Calculated properties

Ba5Bi3 (space group P63/mcm)
functional: r²SCAN+rVV10
incompressibility: 27 GPa

KBa$_{11}$Ti$_9$V$_3$N$_{24}$ (space group Cmm2, #35)
functional: r2SCAN
V/N: 16 A^3/atom

praseodymium zinc manganese nitride (PrZn$_3$MnN$_4$) (space group I4/m, #87)
functional: r2SCAN
remark: 4f moments left out
maximum atomic magnetic moment μ$_{max}$: 3.24 Bohr magnetons
magnetization: 0.42 T
absolute DOS spin polarization at E$_F$: 71 %
magnetic energy difference ΔE = E$_{other}$ − E$_{FM}$ (lowest-energy other order): 6 meV per magnetic atom

rubidium strontium beryllium hydride (Rb$_2$SrBeH$_6$) (space group Cmc2$_1$, #36)
functional: r2SCAN
calculated E$_g$: 3.3 eV

Mo9Ge (space group C2/m)
functional: PBEsol
magnetic moment per atom: 0.0 Bohr magnetons per atom

hafnium boride (Hf$_2$B) (space group C2/m, #12)
functional: r2SCAN
theoretical density: 12.58 g/cm3
energy relative to competing phases: 22 meV per atom
cohesive energy per atom: 6.82 eV per atom
N(E$_F$): 0.42 per eV per atom

scandium rhodium carbide (Sc$_3$RhC$_4$) (space group Immm, #71), (0 0 1) surface
functional: r2SCAN
surface formation energy: 2.0 J m⁻²

IrAsO4 (space group P21/c)
functional: r²SCAN+rVV10
E$_{form}$: -1.1 eV per atom

Hf$_2$PNSe (space group Pnma, #62)
functional: r²SCAN+rVV10
calculated direct band gap: 0.42 eV

zinc beryllium telluride (ZnBe$_2$Te$_3$) (space group P6$_3$/mmc, #194)
functional: r²SCAN+rVV10
calculated direct band gap: 2.15 eV

cobalt palladium boride (Co$_2$Pd$_6$B) (space group P-3m1, #164)
functional: r2SCAN
E$_{form}$: 0.0 eV per atom

gallium aluminum oxide (Ga$_3$AlO$_6$) (space group C2, #5)
functional: r2SCAN
V/N: 10 A^3/atom

copper hafnium tin oxide (CuHfSnO$_5$) (space group P2$_1$, #4)
functional: r²SCAN+rVV10
V/N: 12 A^3/atom

Fe$_7$Al intermetallic (space group C2/m, #12), (2 0 1) surface
functional: r2SCAN
surface formation energy: 2.4 J m⁻²

CaAgBi intermetallic (space group Pnma, #62), start: HSE06
functional: G₀W₀@HSE06 with spin-orbit coupling
classification margin from one-shot GW: 0.46 eV
E$_{inv}$ (G0W0, negative for inverted bands): -0.46 eV
lasting inversion energy E$_{inv}$ at the G_0W_0 level: -0.46 eV

yttrium platinum telluride (Y$_2$Pt$_2$Te$_5$) (space group R-3m, #166)
functional: r²SCAN+rVV10
theoretical density: 7.74 g/cm3
energy relative to competing phases: 128 meV per atom
cohesive energy per atom: 4.70 eV per atom
N(E$_F$): 0.40 per eV per atom

barium magnesium vanadium fluoride (BaMgVF$_6$) (space group P-31m, #162)
functional: r²SCAN+U
V/N: 16 A^3/atom

Co$_2$GeAs (space group P-6m2, #187), double counting: fixed, bands: pbesol, kelvin: 600
functional: PBEsol+DMFT at 600 K with a fixed double counting, paramagnetic
gap in the paramagnetic DMFT spectral function: 0.0 eV
DMFT mass renormalization: 1.40
DMFT electronic specific heat coefficient per formula unit: 13.1 mJ/(mol K²)
DMFT persistent local moment: 0.20 Bohr magnetons
largest instantaneous local magnetic moment along one axis from DMFT: 1.40 Bohr magnetons

hafnium phosphide (Hf$_3$P$_4$) (space group Pm, #6)
functional: r²SCAN+rVV10
V/N: 17 A^3/atom

NdBiPtO6 (space group P-31c), no spin
functional: r²SCAN+rVV10
E$_{form}$: -1.7 eV per atom

wolframite NiWO$_4$
functional: r²SCAN+U
shear elastic modulus: 75 GPa
E-modulus: 196 GPa

Cu2NiO4 (space group C2/c)
functional: r²SCAN+U
theoretical density: 6.11 g/cm3
energy relative to competing phases: 143 meV per atom

Ba$_4$As$_2$Te (space group I-42d, #122), carriers: electrons
functional: PBEsol, with HSE06's band energies
best-axis electron mobility from a full-matrix-element calculation: 57 cm2/V·s
electron mobility perpendicular to the c axis in a tetragonal, trigonal or hexagonal crystal: 31 cm2/V·s
electron mobility along the c axis of a tetragonal, trigonal or hexagonal crystal: 57 cm2/V·s
weighted electron mobility μ(m*$_{DOS}$/m$_e$)^(3/2): 17 cm2/V·s
electron transport relaxation time τ$_e$: 13 fs
thermopower magnitude at an electron density of 10¹⁸ cm⁻³ from the same model: 430 μV K⁻¹

indium molybdenum oxide (InMoO$_3$) (space group Pc, #7)
functional: r2SCAN
E$_{form}$: -1.9 eV per atom